When substitutional Sn on the Cu site (Sn(Cu)) in tetragonal CuBS2 in I-42d, #122 (1 in 8) is calculated with r2SCAN, the lattice constant a is 5.111 Å, the lattice constant c is 8.946 Å, the mean distance from the doped site to its 4 nearest neighbours is 2.635 Å and the change in volume per atom is 3.825 %.
When the (100) surface of Hf2CuIn in I4/mmm (8.8 Å film) is calculated with HSE06, the work function is 4.09 eV.
We ran PBEsol on the tetragonal HfVGe (1 0 0) surface in P4/nmm, #129 (3.7 Å film) and found that its surface energy is 2.53 J/m2.
We ran PBEsol on a (001)-oriented film of Sc3Ga2N5 (about 8 Å thick ({110} on the underlying cubic axes), with Sb for the outermost N) and found that its mean distance to the nearest neighbour is 2.282 Å, its height between the outermost atoms is 9.614 Å and its distance from a replaced site to the nearest atom of the rest of the film is 2.842 Å.
We ran HSE06 on the rhombohedral Pd2AuBi4 (10-11) surface in R-3m, #166 (11.8 Å film) (remark: doubtful: it includes the strain energy of another functional's geometry) and found that its surface energy is 0.45 J/m2.
When the monoclinic AgNiO2 (1 0 0) surface in C2/m, #12 (15.6 Å film) is calculated with PBEsol+DMFT, the largest lasting moment of a d shell in the paramagnet is 1.156 μB and the largest instantaneous moment of a d shell is 1.465 μB.
We ran PBEsol on the trigonal Rb2LiRhBr6 (10-10) surface in P-3m1, #164 (6.3 Å film) and found that its ionization potential is 5.14 eV.
We ran r2SCAN+rVV10+SOC on Ga substituting for Ge in GeSi5 in Amm2 (1 in 12) (remark: doubtful: it includes the strain energy of another functional's geometry) and found that its substitution energy is 0.34 eV.
We ran PBEsol on the neutral O interstitial (O(i)) in monoclinic Fr2Na3Br5 in C2/m, #12 (30-atom cell) and found that its calculated widest gap near the Fermi level is 2.128 eV and its calculated gap between filled and empty levels is 1.075 eV.
When substitutional N on the S site (N(S)) (site 6 of 8) in monoclinic Hf2ZrTaS8 in Cm, #8 (1 in 16) is calculated with r2SCAN+rVV10, the density of states within about 0.4 eV of the Fermi level is 0.199 states/eV per atom.
When substitutional Sn on the Bi site (Sn(Bi)) in monoclinic FeBi2HfO6 in P21/c, #14 (1 in 8) is calculated with HSE06 (remark: doubtful: it includes the strain energy of another functional's geometry), the substitution energy is 0.27 eV.
We ran GFN1-xTB (tight binding) on monoclinic SnSi2N4 in P21/m, #11 (remark: doubtful: it relaxed to a cell whose proportions differ from the given one's by over 8%) and found that its hole mass (harmonic mean over directions) is 2.927 m_e, its shear modulus (Hill average) is 54.20 GPa, its Young's modulus (Hill average) is 139.7 GPa, its highest zone-centre vibration of the computed cell is 924.1 cm⁻¹, its Poisson's ratio (Hill average) is 0.289 and its Vickers hardness (empirical estimate) is 8.184 GPa.
We ran r2SCAN on monoclinic HgZnSe2 in Cm, #8 and found that its formation energy is -0.54 eV/atom.
When hexagonal Mg6In2Ga in P-62m, #189 is calculated with r2SCAN, the lattice constant a is 8.027 Å and the lattice constant c is 3.495 Å.
When the tetragonal Mg5Rh4Pt (1 1 0) surface in P4/mmm, #123 (6.6 Å film) is calculated with PBEsol, the work function is 4.45 eV.
When a neutral Pd vacancy (V(Pd)) in tetragonal Pd2AuSn in P4/mmm, #123 (32-atom cell, from the pure elements) is calculated with r2SCAN, the formation energy is 0.81 eV.
We ran HSE06+D3(BJ) on monoclinic ThSe2Cl2 in C2/m, #12 and found that its electron effective mass is 0.43 m_e.
When the tetragonal TaMoO4 (1 0 0) surface in I41md, #109 (3.4 Å film) is calculated with r2SCAN, the work function is 5.48 eV.
When Mg substituting for Bi in demicheleite-(Cl) (BiSCl) in Pnma (25% Mg) is calculated with LDA (remark: doubtful: the moment doesn't fit the electron count, so bands are partly filled on this k-mesh), the net spin moment of the cell is 0.667 μB and the largest spin moment on one atom is 0.261 μB.
We ran BEEF-vdW on substitutional Au on the Pt site (Au(Pt)) in rhombohedral PtPd2Ge4 in R-3m, #166 (1 in 4) (remark: doubtful: it includes the strain energy of another functional's geometry) and found that its substitution energy is 0.98 eV.
When trigonal Cd2HgSSe2 in P3m1, #156 is calculated with LDA, the lowest optical phonon at the zone centre (negative if imaginary) is 24.58 cm⁻¹.
When the neutral H interstitial (H(i)) in monoclinic Ba2Bi2S5 in C2/m, #12 (36-atom cell) is calculated with r2SCAN, the largest shift of a host atom is 0.184 Å.
When Si substituting for Ge in Ta2Ge in Pnma (1 in 8) is calculated with HSE06, the density of states within about 0.4 eV of the Fermi level is 0.287 states/eV per atom.
When the neutral C interstitial (C(i)) in trigonal ZrOsAs in P31m, #157 (27-atom cell) is calculated with HSE06, the density of states within about 0.4 eV of the Fermi level is 0.259 states/eV per atom.